{"formula": "vitreous Si₂N₂O", "case": "reaction Si-N + H2O → Si-OH + H-N of one molecule with one Si-N bond, mean over 3 typical bonds", "xc": "PBE0-D3(BJ) on r2SCAN+rVV10 geometries", "remark": "the same calculation in r2SCAN+rVV10 missed its lab check on reaction energies; a learned potential made the glass; at some sites the attacked bond doesn't fully break", "ΔEr with respect to the isolated gas molecule and the empty glass host (exothermic if < 0) [eV]": 0.83}
{"formula": "silicon (100)-(2×1) with a single fluorine on each dimer atom", "case": "etch step F2(g) → F (on a further Si and a further Si) + F (on a further Si), with the surface's Si-Si parted (the first reaction of F2 near the Ge-Si back bond of (*Si)GeF3; once the site has reacted with 2 F2; Ge in place of the reacting Si atom), 1.18 nm² cell", "xc": "r2SCAN+rVV10", "remark": "the saddle may be that of another motion", "ZPE correction to the activation energy from the adsorbed state [eV]": 0.00, "ZPE correction to the transition-state energy (vs. separated reactants) [eV]": 0.02}
{"formula": "bare Cu(111)", "case": "TaCl5 adsorbed on a full inhibitor layer of aniline (bound by aniline → C6H6N* + ½ H2; 5.4 per nm²), less one molecule per cell,, 1.48 nm² cell, gas at 10 Pa", "xc": "transition-state theory on r2SCAN+rVV10", "remark": "not checked against measurements; with estimated vibrations", "log10 of the equilibrium fractional coverage of the molecular (non-dissociated) precursor state at 400 °C, ignoring its reactions": -10.3}
{"formula": "HI* + * → H* + I* on Mo(111), with * a surface site", "xc": "rev-vdW-DF2", "TS I···H distance (bond cleavage) [Å]": 1.80, "ν‡ (magnitude of the imaginary frequency, fixed slab) [cm⁻¹]": 525, "Bader charge on the adsorbate in the transition state (net) [e]": -0.20, "zero-point energy correction to the forward activation energy [eV]": -0.05}
{"formula": "isolated Ru adatom on Pt(111) at an A step (square microfacet)", "xc": "r2SCAN+rVV10", "remark": "the adatom is metastable, as it's lower once it enters or rearranges the surface; the slab's magnetism may be an artefact", "total-energy difference, adatom at the base of the step minus adatom on the terrace [eV]": -1.226}
{"formula": "CaSi₂", "sg": "R-3m, no. 166", "case": "0.2 at.% excess Ca", "xc": "r2SCAN + transition-state theory with r2SCAN vibrations", "remark": "this method missed its lab check on diffusion in compounds; a lower path may exist; may not be converged with the cell's size", "local Arrhenius slope −kB ∂ln D/∂(1/T) at 300 °C for net-transport, non-tracer D of Si along c [eV]": 4.41, "lg D of Si parallel to c at 100 °C, mass-transport diffusivity rather than tracer diffusivity, D in cm² s⁻¹": -61.4, "lg D of Si parallel to c at 300 °C, mass-transport diffusivity rather than tracer diffusivity, D in cm² s⁻¹": -40.2, "lg D of Si parallel to c at 400 °C, mass-transport diffusivity rather than tracer diffusivity, D in cm² s⁻¹": -34.6, "Arrhenius pre-exponential term for net Si transport diffusivity along [001], not tracer diffusivity [cm²/s]": 0.03, "activation volume of the non-tracer, net-transport diffusivity of Si in the [001] direction [atomic volumes]": -0.03}
{"formula": "a 3-atom Ti cluster on Ti(0001)", "case": "lowest form found, unreacted with the surface", "xc": "r2SCAN+rVV10", "remark": "this method missed its lab check; the slab's magnetism may be an artefact", "per-atom dissociation energy of the supported cluster into isolated adatoms [eV]": 0.09, "detachment energy of one atom to an isolated adatom [eV]": 0.25, "excess energy per atom relative to the bulk metal [eV]": 0.59, "cohesive energy per atom of the adsorbed cluster, including its bonding to the surface, vs. free atoms (positive = bound) [eV]": 4.28}
{"formula": "Ta_W in free-standing monolayer 2H-WSe₂ under 2% biaxial tensile strain", "xc": "dielectric-dependent range-separated hybrid r2SCAN", "remark": "such values missed their lab check", "acceptor level (0/-1) above Ev [eV]": 0.83, "acceptor level (0/-1) below Ec [eV]": 1.46, "ε(0/-1) − E_vac [eV]": -5.01}
{"formula": "clean Si(001)-(2×1) surface", "case": "reaction NH3(g) → NH2* + H* (dissociative adsorption) at the two atoms of one dimer (bare Ge and bare Ge), 2.36 nm² cell", "xc": "transition-state theory on rev-vdW-DF2//r2SCAN+rVV10", "remark": "r2SCAN+rVV10 missed its lab check on barriers", "log10(rate/s⁻¹) per free site from the gas at 1 Torr, 400 °C": 0.5, "log10(rate/s⁻¹) per free site from the gas at 1 Torr, 600 °C": 1.0, "log10(rate/s⁻¹) per free site from the gas at 1 Torr, 800 °C": 1.3, "log10(rate/s⁻¹) per free site from the gas at 1 Torr, 1000 °C": 1.5}
{"formula": "wurtzite-type Al₀.₇₅Sc₀.₂₅N with gallium substituted on 16.7% of the cation sites", "case": "(0001) film at +1% biaxial strain, one quasi-random Al28Sc12Ga8N48 cell, lowest unconstrained path found for polarization reversal in 48 formula units", "xc": "LDA", "remark": "not checked against measurements", "ferroelectric switching barrier [meV per formula unit]": 76.5}
{"formula": "B-Ta2O5", "sg": "C2/c", "case": "Si on Ta's site", "xc": "HSE", "remark": "the host's gap is unsure; not checked against measurements", "transition level (+3/-1) above Ev [eV]": 1.66, "transition level (+3/-1) below Ec [eV]": 3.10}
{"formula": "gas-phase reaction Pt(CO)3(PMe3) → Pt(CO)2(PMe3) + CO", "xc": "a collision-limit estimate on CCSD(T)//PBE0-D3(BJ)", "remark": "not checked against measurements; at the collision or kT/h limit", "log10(k∞,max/s⁻¹) at 300 °C": 13.1, "log10(k∞,max/s⁻¹) at 400 °C": 13.1}
{"formula": "grain-boundary Zn in fcc Rh, S11 (113)[1-10] symmetric tilt boundary", "case": "one solute atom per 0.84 nm²", "xc": "r²SCAN", "remark": "only its sign was checked against measurements", "Rice-Wang embrittlement energy per solute atom, signed negative for embrittlers and positive for cohesion enhancers, solute not redistributed after cleavage [eV]": -0.54, "ΔW_sep (solute at its as-cleaved surface site) [J/m^2]": -0.10}
{"formula": "C", "sg": "Fd-3m, no. 227", "case": "substitutional Cl impurity (ClC)", "xc": "G₀W₀@r2SCAN + r2SCAN relaxation energies", "remark": "an unsure finite-size correction; the host's gap may be too narrow; not converged with the cell's size; not checked against measurements", "double donor level (+2/+1) above Ev [eV]": 1.70}
{"formula": "a (111) superlattice of perovskite SrTiO3 and CaTiO3", "case": "3 and 1 cation planes in turn, stress-free, space group P1", "xc": "r2SCAN+rVV10", "remark": "not checked against measurements", "maximum oxygen offset with respect to its site in the ideal structure [Å]": 0.32}
{"formula": "the gas-phase reaction Hf(NMe2)3(OtBu) → Hf(NMe2)3(OH) + Me2C=CH2", "xc": "ωB97M(2)//PBE0-D3(BJ)", "remark": "not checked against measurements", "reaction enthalpy change, ΔH_rxn (298 K) [kJ mol⁻¹]": 78.2}